Within ωB97M-V//r2SCAN+rVV10, the reaction [C6H13S]* + HfCl4 → Cl* + [C6H13S]HfCl3 at a full inhibitor layer of hexanethiol (bound by HexSH + OH* → C6H13S* + H2O; 4.2 per nm²), less one molecule per cell, on non-crystalline HfO2 with 6.7 surface OH groups per square nanometer (1.19 nm² cell) (remark: not checked against measurements; a lower path may exist; from a constrained structure, not a true saddle; one patch of a glass that a learned potential made; the products lie above the transition state; the top may be a constrained point on the way into the layer) is found to have an apparent barrier (transition state vs. separated reactants) of -0.72 eV.